[binary-encounter-Bethe (BEB) theory on Hartree-Fock orbitals with an ωB97M-V threshold] gaseous Mo(C6H6)2, name: bis(benzene)molybdenum (remark: not checked against measurements; Hartree-Fock's electronic state may differ from DFT's): total electron-impact ionization cross section at 8 eV = 3.15 Å², total electron-impact ionization cross section at 10 eV = 5.29 Å², total electron-impact ionization cross section at 12 eV = 7.79 Å², total electron-impact ionization cross section at 15 eV = 11.6 Å², total electron-impact ionization cross section at 20 eV = 18.2 Å², total electron-impact ionization cross section at 30 eV = 27.5 Å²
[binary-encounter-Bethe (BEB) theory on Hartree-Fock orbitals with an ωB97M-V threshold] gaseous Rh(CO)4, name: tetracarbonylrhodium (remark: not checked against measurements; Hartree-Fock's electronic state may differ from DFT's): total electron-impact ionization cross section at 8 eV = 0.0680 Å², total electron-impact ionization cross section at 10 eV = 0.283 Å², total electron-impact ionization cross section at 12 eV = 0.685 Å², total electron-impact ionization cross section at 15 eV = 1.63 Å², total electron-impact ionization cross section at 20 eV = 3.56 Å², total electron-impact ionization cross section at 30 eV = 8.15 Å²
[binary-encounter-Bethe (BEB) theory on Hartree-Fock orbitals with an ωB97M-V threshold] gaseous InMeEt, name: ethyl(methyl)indium (remark: not checked against measurements): total electron-impact ionization cross section at 8 eV = 0.289 Å², total electron-impact ionization cross section at 10 eV = 0.838 Å², total electron-impact ionization cross section at 12 eV = 1.51 Å², total electron-impact ionization cross section at 15 eV = 2.81 Å², total electron-impact ionization cross section at 20 eV = 5.70 Å², total electron-impact ionization cross section at 30 eV = 9.53 Å²
[binary-encounter-Bethe (BEB) theory on Hartree-Fock orbitals with an ωB97M-V threshold] gaseous Rh(allyl)(CO), name: (allyl)(carbonyl)rhodium (remark: not checked against measurements; Hartree-Fock's electronic state may differ from DFT's): total electron-impact ionization cross section at 8 eV = 0.0832 Å², total electron-impact ionization cross section at 10 eV = 0.508 Å², total electron-impact ionization cross section at 12 eV = 1.45 Å², total electron-impact ionization cross section at 15 eV = 3.10 Å², total electron-impact ionization cross section at 20 eV = 6.16 Å², total electron-impact ionization cross section at 30 eV = 10.9 Å²
[binary-encounter-Bethe (BEB) theory on Hartree-Fock orbitals with an ωB97M-V threshold] gaseous ZnMe(OPh), name: methyl(phenoxo)zinc (remark: not checked against measurements): total electron-impact ionization cross section at 8 eV = 0.0326 Å², total electron-impact ionization cross section at 10 eV = 0.664 Å², total electron-impact ionization cross section at 12 eV = 1.52 Å², total electron-impact ionization cross section at 15 eV = 3.26 Å², total electron-impact ionization cross section at 20 eV = 7.09 Å², total electron-impact ionization cross section at 30 eV = 12.8 Å²
[binary-encounter-Bethe (BEB) theory on Hartree-Fock orbitals with an ωB97M-V threshold] gaseous Rh(CNMe), name: (methyl isocyanide)rhodium (remark: not checked against measurements; Hartree-Fock's electronic state may differ from DFT's): total electron-impact ionization cross section at 8 eV = 0.409 Å², total electron-impact ionization cross section at 10 eV = 0.944 Å², total electron-impact ionization cross section at 12 eV = 1.74 Å², total electron-impact ionization cross section at 15 eV = 3.08 Å², total electron-impact ionization cross section at 20 eV = 5.32 Å², total electron-impact ionization cross section at 30 eV = 8.61 Å²
[binary-encounter-Bethe (BEB) theory on Hartree-Fock orbitals with an ωB97M-V threshold] gaseous ZrCl(OMe)2, name: chlorodimethoxozirconium (remark: not checked against measurements; Hartree-Fock's electronic state may differ from DFT's): total electron-impact ionization cross section at 8 eV = 0.240 Å², total electron-impact ionization cross section at 10 eV = 0.593 Å², total electron-impact ionization cross section at 12 eV = 0.892 Å², total electron-impact ionization cross section at 15 eV = 2.56 Å², total electron-impact ionization cross section at 20 eV = 5.76 Å², total electron-impact ionization cross section at 30 eV = 10.6 Å²
[binary-encounter-Bethe (BEB) theory on Hartree-Fock orbitals with an ωB97M-V threshold] gaseous Rh(NH2)(chd), name: amido(1,3-cyclohexadiene)rhodium (remark: not checked against measurements; Hartree-Fock's electronic state may differ from DFT's): total electron-impact ionization cross section at 8 eV = 0.114 Å², total electron-impact ionization cross section at 10 eV = 0.721 Å², total electron-impact ionization cross section at 12 eV = 1.74 Å², total electron-impact ionization cross section at 15 eV = 4.01 Å², total electron-impact ionization cross section at 20 eV = 8.49 Å², total electron-impact ionization cross section at 30 eV = 15.1 Å²
[binary-encounter-Bethe (BEB) theory on Hartree-Fock orbitals with an ωB97M-V threshold] gaseous GaH(AsH3), name: (arsine)hydridogallium (remark: not checked against measurements): total electron-impact ionization cross section at 8 eV = 0.0460 Å², total electron-impact ionization cross section at 10 eV = 0.733 Å², total electron-impact ionization cross section at 12 eV = 1.61 Å², total electron-impact ionization cross section at 15 eV = 2.96 Å², total electron-impact ionization cross section at 20 eV = 5.34 Å², total electron-impact ionization cross section at 30 eV = 7.95 Å²
[binary-encounter-Bethe (BEB) theory on Hartree-Fock orbitals with an ωB97M-V threshold] gaseous Ir(Me-amd)(C2H4), name: (N,N'-dimethylacetamidinato)(ethylene)iridium (remark: not checked against measurements; Hartree-Fock's electronic state may differ from DFT's): total electron-impact ionization cross section at 8 eV = 0.416 Å², total electron-impact ionization cross section at 10 eV = 1.39 Å², total electron-impact ionization cross section at 12 eV = 2.93 Å², total electron-impact ionization cross section at 15 eV = 5.61 Å², total electron-impact ionization cross section at 20 eV = 11.0 Å², total electron-impact ionization cross section at 30 eV = 19.0 Å²
[binary-encounter-Bethe (BEB) theory on Hartree-Fock orbitals with an ωB97M-V threshold] gaseous GaEt, name: ethylgallium (remark: not checked against measurements): total electron-impact ionization cross section at 8 eV = 0.116 Å², total electron-impact ionization cross section at 10 eV = 0.723 Å², total electron-impact ionization cross section at 12 eV = 1.26 Å², total electron-impact ionization cross section at 15 eV = 2.32 Å², total electron-impact ionization cross section at 20 eV = 4.40 Å², total electron-impact ionization cross section at 30 eV = 7.08 Å²
[binary-encounter-Bethe (BEB) theory on Hartree-Fock orbitals with an ωB97M-V threshold] gaseous Ir(EtCp)(CO)2, name: dicarbonyl(ethylcyclopentadienyl)iridium (remark: not checked against measurements; Hartree-Fock's electronic state may differ from DFT's): total electron-impact ionization cross section at 8 eV = 0.126 Å², total electron-impact ionization cross section at 10 eV = 0.614 Å², total electron-impact ionization cross section at 12 eV = 1.57 Å², total electron-impact ionization cross section at 15 eV = 3.60 Å², total electron-impact ionization cross section at 20 eV = 8.30 Å², total electron-impact ionization cross section at 30 eV = 16.3 Å²